With DFT (PBEsol), we obtain for the Vac_Si[0] defect (site 1 of 2) in Pd6Si2Ge (space group P3) (27-atom cell, μi = μi(pure element)) a ΔEf of 3.10 eV.

Calculations on the Vac_Se[0] defect (site 1 of 3) in Sn4Ge2Se3Te3 (space group Pm) (24-atom cell, μi = μi(pure element)) with r2SCAN meta-GGA yield a ΔEf of 2.35 eV.